{"formula": "BiAlSe2", "sg": "#15", "xc": "r2SCAN+rVV10", "atomic volume [A^3/atom]": 24.9}
{"formula": "CaGa2N2", "sg": "#187", "xc": "DFT (r2SCAN)", "atomic volume [A^3/atom]": 13.2}
{"formula": "TbYSe2", "sg": "#166", "xc": "DFT (r2SCAN)", "atomic volume [A^3/atom]": 23.9}
{"formula": "Zr2Ni2InBi", "sg": "#122", "xc": "r2SCAN+rVV10", "atomic volume [A^3/atom]": 19.4}
{"formula": "AlSnPO6", "sg": "#149", "xc": "DFT (r2SCAN)", "atomic volume [A^3/atom]": 9.2}
{"formula": "aluminum antimonate (AlSbO4)", "sg": "#60", "xc": "DFT (r2SCAN)", "atomic volume [A^3/atom]": 9.9}
{"formula": "NbSbO5", "sg": "#2", "xc": "hybrid DFT (HSE06)", "atomic volume [A^3/atom]": 11.9}
{"formula": "Mg2HgTe3", "sg": "#144", "xc": "DFT (r2SCAN)", "atomic volume [A^3/atom]": 34.3}